First-principles data

Calculations on Tl2Cu2Hf3Se8 (space group C2/m) with r2SCAN+rVV10 yield a Pugh's ductility index (B/G) of 1.59, a longitudinal sound velocity of 3.02 km/s, a transverse acoustic velocity of 1.77 km/s, a v_m of 1.96 km/s, a characteristic Debye temperature Θ of 202 K and a lower limit of lattice thermal conductivity of 0.44 W/(m·K).